Simulation summary

r²SCAN predicts that a neutral missing Si atom (VSi) in trigonal NbSi2 (P3_212, trigonal) (27-atom simulation cell) (remark: doubtful: the result may have an error that comes from the set-up or the analysis) has an average nearest-neighbor outward relaxation at the defect site of -0.022 Å. GGA-PBE predicts that a neutral missing N atom (VN) (6-fold site) in tetragonal Zr2Ba2N3F3 (P-4m2, tetragonal) (30-atom simulation cell) has an average nearest-neighbor outward relaxation at the defect site of -0.079 Å and a maximum atomic displacement in the host lattice of 0.166 Å. GGA-PBE gives a neutral Si vacancy (next to 4 Si) in Si3C (P-4m2) (32-atom cell) an average nearest-neighbor outward relaxation at the defect site of -0.238 Å and a maximum atomic displacement in the host lattice of 0.430 Å. r²SCAN gives a neutral missing Sb atom (VSb) in trigonal GaSb (P3m1, trigonal) (36-atom simulation cell) an average nearest-neighbor outward relaxation at the defect site of -0.224 Å and a maximum atomic displacement in the host lattice of 0.563 Å. GGA-PBEsol gives a neutral missing Ru atom (VRu) in tetragonal RuO2 (P4_2/mnm, tetragonal) (24-atom simulation cell) an average nearest-neighbor outward relaxation at the defect site of 0.188 Å and a maximum atomic displacement in the host lattice of 0.228 Å. GGA-PBE predicts that a neutral Ti vacancy in ZrTiSi4 (Amm2) (30-atom cell) has an average nearest-neighbor outward relaxation at the defect site of -0.093 Å and a maximum atomic displacement in the host lattice of 0.157 Å. GGA-PBE gives neutral As on the In site (AsIn) (next to 1 As and 3 P) in monoclinic ordered In0.6Ga0.4P0.6As0.4 (Cm, monoclinic) (30-atom simulation cell) an average nearest-neighbor outward relaxation at the defect site of -0.011 Å and a maximum atomic displacement in the host lattice of 0.078 Å. GGA-PBE gives neutral Al on the P site (AlP) in rhombohedral ordered Ga0.25Al0.75P0.25As0.75 (R3m, rhombohedral) (32-atom simulation cell) an average nearest-neighbor outward relaxation at the defect site of 0.103 Å and a maximum atomic displacement in the host lattice of 0.188 Å. GGA-PBEsol gives a neutral missing S atom (VS) in rhombohedral MnS (R-3m, rhombohedral) (28-atom simulation cell) an average nearest-neighbor outward relaxation at the defect site of -0.242 Å and a maximum atomic displacement in the host lattice of 0.656 Å. GGA-PBE gives a neutral O vacancy (site 6 of 7) in ScInSiGeO7 (P1) (33-atom cell) an average nearest-neighbor outward relaxation at the defect site of -0.081 Å and a maximum atomic displacement in the host lattice of 0.576 Å. GGA-PBEsol gives neutral Te on the Se site (TeSe) in trigonal Mn3SeTe2 (P-3m1, trigonal) (24-atom simulation cell) an average nearest-neighbor outward relaxation at the defect site of 0.134 Å and a maximum atomic displacement in the host lattice of 0.134 Å. r²SCAN gives neutral Sn on the Ge site (SnGe) in rhombohedral Sn4C3Ge (R3m, rhombohedral) (32-atom simulation cell) an average nearest-neighbor outward relaxation at the defect site of 0.118 Å and a maximum atomic displacement in the host lattice of 0.173 Å. PBE+D3(BJ) predicts that neutral Te on the Se site (TeSe) (site 1 of 7) in trigonal ordered MoSe1.75Te0.25 (P3m1, trigonal) (36-atom simulation cell) has an average nearest-neighbor outward relaxation at the defect site of 0.066 Å and a maximum atomic displacement in the host lattice of 0.075 Å. GGA-PBEsol predicts that a neutral missing W atom (VW) in χ-Co3W (24-atom simulation cell) has an average nearest-neighbor outward relaxation at the defect site of -0.036 Å and a maximum atomic displacement in the host lattice of 0.066 Å. GGA-PBEsol predicts that neutral Mo on the As site (MoAs) (6-fold site) in monoclinic MoPAs (Cm, monoclinic) (36-atom simulation cell) has an average nearest-neighbor outward relaxation at the defect site of 0.000 Å and a maximum atomic displacement in the host lattice of 0.090 Å. GGA-PBEsol gives a neutral missing Al atom (VAl) in zinc-blende AlN (32-atom simulation cell) an average nearest-neighbor outward relaxation at the defect site of 0.205 Å and a maximum atomic displacement in the host lattice of 0.205 Å. r²SCAN predicts that neutral Zn on the As site (ZnAs) (next to 1 Sn and 3 Zn) in rhombohedral SnZnAs2 (R3m, rhombohedral) (28-atom simulation cell) has an average nearest-neighbor outward relaxation at the defect site of 0.086 Å and a maximum atomic displacement in the host lattice of 0.251 Å. GGA-PBEsol gives a neutral missing S atom (VS) (site 6 of 6) in trigonal Zn5CdS6 (P3m1, trigonal) (36-atom simulation cell) an average nearest-neighbor outward relaxation at the defect site of -0.300 Å and a maximum atomic displacement in the host lattice of 0.588 Å. GGA-PBEsol gives a neutral missing F atom (VF) in cubic AlF3 (Pm-3m, cubic) (32-atom simulation cell) an average nearest-neighbor outward relaxation at the defect site of -0.026 Å and a maximum atomic displacement in the host lattice of 0.030 Å. GGA-PBEsol predicts that a neutral Ni-on-Cu antisite in L11 NiCu (R-3m) (32-atom cell) has an average nearest-neighbor outward relaxation at the defect site of -0.010 Å and a maximum atomic displacement in the host lattice of 0.017 Å. GGA-PBE gives a neutral Zn vacancy (site 2 of 2) in Cd3HgZn4Se8 (R3m) (32-atom cell) an average nearest-neighbor outward relaxation at the defect site of -0.065 Å and a maximum atomic displacement in the host lattice of 0.299 Å. GGA-PBE gives neutral Si on the Ge site (SiGe) in tetragonal ordered Ge0.2Si0.8C (I-4m2, tetragonal) (50-atom simulation cell) an average nearest-neighbor outward relaxation at the defect site of -0.075 Å and a maximum atomic displacement in the host lattice of 0.075 Å. GGA-PBE predicts that a neutral Pb vacancy in Ti2CdPb (I4/mmm) (32-atom cell) has an average nearest-neighbor outward relaxation at the defect site of -0.071 Å and a maximum atomic displacement in the host lattice of 0.214 Å. r²SCAN predicts that neutral Se on the S site (SeS) (next to 2 Pt and 1 Sn) in orthorhombic PtSnS3Se (Ima2, orthorhombic) (24-atom simulation cell) has an average nearest-neighbor outward relaxation at the defect site of 0.020 Å and a maximum atomic displacement in the host lattice of 0.044 Å.